C13H22O [P21] / r²SCAN+rVV10 / distance to the next valence band: 0.00 eV
Cs2Tl2HgSe4 [P-1] / r²SCAN+rVV10 / nearest neighbours (Se–Se): 2.40 Å / nearest neighbours (Hg–Se): 2.44 Å / nearest neighbours (Tl–Se): 2.93 Å / nearest neighbours (Cs–Se): 3.54 Å
LaPd2Ge3 [I4/mmm] / DFT (r2SCAN) / states at the Fermi level per eV per atom of its element (La 5d): 0.74 / states at the Fermi level per eV per atom of its element (La 4f): 0.10 / states at the Fermi level per eV per atom of its element (Pd 4d): 0.28 / states at the Fermi level per eV per atom of its element (Ge 4s): 0.043 / states at the Fermi level per eV per atom of its element (Ge 4p): 0.37
Sr3In3Al2 [Cmcm] / DFT (r2SCAN) / permittivity at 633 nm (ε1): 1.9 / permittivity at 633 nm (ε2): 23
NbRh5Ga4 [P4/mmm] / DFT (r2SCAN) / formation energy: -0.70 eV/atom
Ti2Pt2Ag [P4/mbm] / DFT (r2SCAN) / interband ε2 (0.5 eV): 57 / interband ε2 (0.75 eV): 44 / interband ε2 (1 eV): 32 / interband ε2 (1.25 eV): 27 / interband ε2 (1.5 eV): 27 / interband ε2 (2 eV): 21
SrPt2Au4 [I4/mmm] / DFT (r2SCAN) / states at the Fermi level: 0.39 per eV per atom
Zn4B6O12Se [I-43m] / DFT (r2SCAN) / formation energy: -2.24 eV/atom
Cs2Pb2Cl5F [Amm2] / hybrid DFT (HSE06) / calculated least direct gap: 3.27 eV / calculated band gap with spin-orbit coupling: 2.15 eV / calculated least direct gap with spin-orbit coupling: 2.17 eV
La2GeAs [Cmcm] / r²SCAN+rVV10 / mean interband ε2 from 800 to 2500 nm: 14
Rb6Sn2S7 [P212121], 119Sn Mössbauer parameters / r²SCAN+rVV10 / mean isomer shift against CaSnO3 or SnO2: 1.26 mm/s
TaCrP [P-62m] / DFT (r2SCAN) / plasma frequency: 1.90 eV / rms Fermi velocity: 2.00 ×10⁵ m/s / resistivity times mean free path: 29.0 ×10⁻¹⁶ Ω m² / lowest plasma frequency: 1.69 eV / highest plasma frequency: 2.27 eV / resistivity times mean free path along best axis: 21.2 ×10⁻¹⁶ Ω m²